compound & space group & case & theory & remark & result \\
\hline
Y2RuF2 & I4/mmm, tetragonal & (100) face, 5.2-Å-thick slab & vdW-DF-C09 & - & electronic DOS in a window of about ±0.2 eV centered on the Fermi energy 0.842 states/eV per atom \\
Ca3AuSn3Ge2 & P-62m, hexagonal & (10-10) face, 19.6-Å-thick slab & HISS & - & electronic DOS in a window of about ±0.2 eV centered on the Fermi energy 0.297 states/eV per atom \\
fcc silver & - & (311) face, 15.9-Å-thick slab & r²SCAN & - & electronic DOS in a window of about ±0.2 eV centered on the Fermi energy 0.270 states/eV per atom \\
Nb2CN & Imm2, orthorhombic & (100) face, 7.4-Å-thick slab & r²SCAN & - & electronic DOS in a window of about ±0.2 eV centered on the Fermi energy 0.649 states/eV per atom \\
TiPtCuAl & F-43m, cubic & - & HSE & - & electronic DOS in a window of about ±0.2 eV centered on the Fermi energy 0.167 states/eV per atom; Fermi velocity averaged over the Fermi surface 2.711 10⁵ m/s \\
L12 ZrAl3 & Pm-3m & - & r²SCAN & - & electronic DOS in a window of about ±0.2 eV centered on the Fermi energy 0.436 states/eV per atom; Fermi velocity averaged over the Fermi surface 7.483 10⁵ m/s \\
Ti4Nb3Pt2 & - & (10-10)-oriented slab, ≈8-Å-thick layer with the outermost Pt substituted by Pd, indices in the ordered crystal's lattice basis & rev-vdW-DF2 & - & electronic DOS in a window of about ±0.2 eV centered on the Fermi energy 0.981 states/eV per atom \\
ScIrCoGa & F-43m, cubic & (110) face, 12.9-Å-thick slab & r²SCAN & doubtful: the cells may be in different spin or electronic states, so their differences needn't come from the stated change & electronic DOS in a window of about ±0.2 eV centered on the Fermi energy 0.516 states/eV per atom \\
Ca3Pd2Sn3 & C2/m, monoclinic & (010) face, 4.6-Å-thick slab & r²SCAN & doubtful & electronic DOS in a window of about ±0.2 eV centered on the Fermi energy 0.381 states/eV per atom \\
SrAg2Al2 & I4/mmm & - & LDA & - & electronic DOS in a window of about ±0.2 eV centered on the Fermi energy 0.501 states/eV per atom \\
W3MoN4 & Pmn2_1, orthorhombic & (010) face, 11.4-Å-thick slab & HSE & - & electronic DOS in a window of about ±0.2 eV centered on the Fermi energy 0.325 states/eV per atom \\
Co6GaAl5 & Cmmm, orthorhombic & (010) face, 18.0-Å-thick slab & r²SCAN+rVV10 & - & electronic DOS in a window of about ±0.2 eV centered on the Fermi energy 0.421 states/eV per atom \\